Mg3Sn2SiN6 in P31m, no. 157 by PW91 (remark: doubtful: it includes the strain energy of another functional's geometry) → MgSnN2–MgSiN2 mixing energy (P3m1 endmembers as reference) -32.35 meV/atom